Calculations on cubic Y<sub>4</sub>CaCdSe<sub>8</sub> (F-43m, #216) with r2SCAN+rVV10 (remark: doubtful: it includes the strain energy of another functional's geometry) yield an enthalpy of mixing ΔH<sub>mix</sub> from the Fd-3m end members Y<sub>2</sub>CaSe<sub>4</sub> and Y<sub>2</sub>CdSe<sub>4</sub> of 2.916 meV atom⁻¹.